Computed values

Q: What does PBEsol ΔSCF on r2SCAN+rVV10 geometries give for a surface Al atom (bonded to 9 Al, and to Cl of the adsorbate; 0.2 Å above the adsorbate-free surface's top heavy atom) beside reacted SiHCl3 (split into Cl2HSi (on Al) and Cl (on Al)) on clean Al(111) (coverage 0.91 × 10¹⁴ cm⁻²) (remark: its lab check passed, but had no case like this; other products may be lower)?
A: The Al 2p3/2 binding energy (referenced to the Fermi level, calibrated to one measured line) is 73.00 eV and the Al 2p3/2 core-level shift with respect to the substrate line is 0.36 eV.